r2SCAN meta-GGA gives SiGeO₄ (P2₁) an energy of formation of -2.39 eV/atom. r2SCAN meta-GGA predicts that Cs₂PbSnBrCl₅ (I4mm) has a density of 3.882 g/cm³, a mean distance to the nearest neighbour of 3.023 Å, a lattice constant a of 7.939 Å, a lattice constant c of 11.52 Å, a mean distance from Br to its 2 nearest neighbours of 2.945 Å and a mean distance from Cl to its 2 nearest neighbours of 2.810 Å. r2SCAN+rVV10 gives HfZrGe₂O₈ (I-4) a calculated band gap of 4.51 eV. GGA-PBEsol gives a (11-20) slab of ZrTiN₂ (R-3m) (4.7 Å film) a work function of 3.08 eV. DFT-LDA predicts that a (010) slab of TiGeSi (Fdd2) (6.4 Å film) has a mean distance to the nearest neighbour of 2.572 Å, a distance between the film's outermost nuclei of 4.503 Å and a shortest distance between two atoms of 2.537 Å. SevenNet-l3i5 (machine-learned potential) predicts that BiAuO₃ (Ama2) has a volume of 15.5 Å³/atom. GGA-PBEsol predicts that a neutral vacant Sc site in rock-salt ScN (32-atom cell) has a density of states within about 0.4 eV of the Fermi level of 0.263 states/eV per atom. SevenNet-l3i5 (machine-learned potential) gives MgZnSn₂O₆ (R3) a bulk modulus of 141 GPa. As measured, AlP (F-43m) has a formation enthalpy of -39.3 kcal/mol (298 K). DFT-LDA predicts that zinc-blende AlP (F-43m) has an energy of formation of -0.61 eV/atom. GGA-PBE gives GdInN₂ (R-3m) a mean electron mass of 0.12 m_e. GGA-PBEsol predicts that a neutral Mg-on-Sc antisite in NaMg4Sc (F-43m) (24-atom cell, from the pure elements) has a defect formation energy of -0.35 eV. PET-OMAD-S (machine-learned potential) predicts that a (110) slab of rock-salt PbSe (17.6 Å film) has a surface energy of 0.39 J/m2. GGA-PBEsol predicts that a (100) slab of marcasite-type NiAs₂ (7.1 Å film) has a density of states within about 0.2 eV of the Fermi level of 0.496 states/eV per atom. GGA-PBEsol gives a neutral Li interstitial defect in K₂GeAs₂ (Ibam) (30-atom cell) a largest shift of a host atom of 0.488 Å. r2SCAN meta-GGA predicts that a (110) slab of TiSnS₄ (Imma) (7.5 Å film) has an electron affinity of 5.47 eV. PBE+D3(BJ) gives ZrTiSe₄ (P2/m) (under -1.5% of biaxial strain in the (100) plane) a density of states within about 0.4 eV of the Fermi level of 0.268 states/eV per atom. r2SCAN meta-GGA gives the (010) surface of FeB-type YNi (Pnma) (4.1 Å film) (remark: doubtful: it includes the strain energy of another functional's geometry) a surface energy of 1.31 J/m2. GGA-PBEsol gives Ga₂Al₂SbAs₃ (P3m1) an energy of formation of -0.28 eV/atom. PET-OMat-S (machine-learned potential) predicts that anduoite (RuAs₂) has an energy of formation of -0.36 eV/atom. GGA-PBE gives a (11-20) slab of AgGaNBr (R3m) (10.0 Å film) a calculated band gap of 0.73 eV. GGA-PBE predicts that Mg incorporated on the In sublattice in InB₃P₂Sb₂ (R3m) (1 in 4) has a lattice constant a of 3.674 Å, a lattice constant c of 37.43 Å, a mean distance from the doped site to its 3 nearest neighbours of 2.409 Å and a change in volume per atom of -1.331 %. PET-MAD-S 1.6 (machine-learned potential) gives WMoSi₄ (Cmmm) a lowest optical phonon at the zone centre (negative if imaginary) of 196.0 cm⁻¹. EAM (force field) predicts that a (100) slab of Fe₅Ni (Cmmm) (6.0 Å film) has a surface energy of 1.50 J/m2. HSE06 hybrid DFT gives a (11-20) slab of CdIn₄As₄S (R3m) (8.7 Å film) a calculated smallest direct gap of 1.463 eV.